DFT results

Crystal, Symmetry, Functional, Result
DyN₃Zr₂, P-3m1, PET-OMat-S (machine-learned potential), elastic constant C44 157.2 GPa; Poisson's ratio (Hill average) 0.224; longitudinal speed of sound in a polycrystal 6.853 km/s; transverse speed of sound in a polycrystal 4.087 km/s; elastic Debye temperature 575.1 K
MgPd₆Sc, P4/mmm, PET-MAD-S 1.6 (machine-learned potential), elastic constant C44 74.21 GPa; Poisson's ratio (Hill average) 0.328; longitudinal speed of sound in a polycrystal 4.578 km/s; transverse speed of sound in a polycrystal 2.318 km/s; elastic Debye temperature 310.3 K
GaMnSi, I4/mmm, SevenNet-0 (machine-learned potential), elastic constant C44 49.14 GPa; Poisson's ratio (Hill average) 0.365; longitudinal speed of sound in a polycrystal 6.086 km/s; transverse speed of sound in a polycrystal 2.804 km/s; elastic Debye temperature 394.0 K
CsF₆LiNi, P312, PET-OMAD-S (machine-learned potential), elastic constant C44 11.98 GPa; Poisson's ratio (Hill average) 0.307; longitudinal speed of sound in a polycrystal 3.439 km/s; transverse speed of sound in a polycrystal 1.815 km/s; elastic Debye temperature 239.0 K
BaCu₂GaS₄, I-42m, PET-OMAD-S (machine-learned potential), elastic constant C44 22.23 GPa; Poisson's ratio (Hill average) 0.333; longitudinal speed of sound in a polycrystal 4.542 km/s; transverse speed of sound in a polycrystal 2.273 km/s; elastic Debye temperature 277.6 K
ordered ZnGe₀.₅Si₀.₅Sb₂, I-4, MACE-MPA-0 (machine-learned potential), elastic constant C44 24.49 GPa; highest zone-centre vibration of the computed cell 301.6 cm⁻¹; Poisson's ratio (Hill average) 0.342; longitudinal speed of sound in a polycrystal 3.735 km/s; transverse speed of sound in a polycrystal 1.830 km/s; elastic Debye temperature 199.4 K
Br₆CsPbSb, P312, MACE-MPA-0 (machine-learned potential), elastic constant C44 2.66 GPa; Poisson's ratio (Hill average) 0.355; longitudinal speed of sound in a polycrystal 1.720 km/s; transverse speed of sound in a polycrystal 0.815 km/s; elastic Debye temperature 75.56 K
Ir₂LaTa₂, I4/mmm, PET-MAD-S 1.6 (machine-learned potential), elastic constant C44 33.72 GPa; Poisson's ratio (Hill average) 0.322; longitudinal speed of sound in a polycrystal 3.305 km/s; transverse speed of sound in a polycrystal 1.694 km/s; elastic Debye temperature 204.2 K